Calculated properties

At the PBEsol level, BaPbLu4O8 [Amm2] (remark: doubtful: the cell and its end members may not have kept one structure) shows a mixing energy relative to BaLu2O4 and PbLu2O4 in the Cmcm structure of 0.060 meV/atom.